DFT results

We ran r2SCAN on HSE06 geometries on a nitrogen–nitrogen defect pair (N_C–N_i) in 4H-silicon carbide (4H polytype, charge +1, spin 1/2, on the quasi-cubic site of C, about Cs symmetry, nucleus: C with 4 Si at 1.85 to 1.89 Å, 2.77 Å from the atom with the most spin, mean of 2 alike) (remark: in a test radical the isotropic part was over 25% off the all-electron value) and found that its A_iso(¹³C) is 17.1 MHz and its axial component b of the carbon-13 hyperfine tensor (A∥ = a + 2b) is 2.85 MHz. We ran DD-PBE0 on HSE06 geometries on aluminum at a substitutional site (AlC) in diamond (carbon) (charge +1, spin 1, about C3v symmetry, nucleus: C with 3 C at 1.49 to 1.50 Å and 1 Al at 1.81 Å, with the most spin, mean of 3 alike) (remark: probably depends on the cell's size) and found that its A_iso(¹³C) is 11.6 MHz, its axial component b of the carbon-13 hyperfine tensor (A∥ = a + 2b) is 14.0 MHz and its N↑ − N↓ in the atom's Voronoi cell is 0.226 electrons.